DFT results

| Compound | Symmetry | Theory | Remark | ΔH_mix relative to Sr2Nb2O7 (Cmc21) and Sr2Sb2O7 (Cmc21) [meV/atom] |
|---|---|---|---|---|
| Sr4Nb3SbO14 | Cm | DFT (PBEsol) | doubtful: the cell and its end members may not have kept one structure | -5.919 |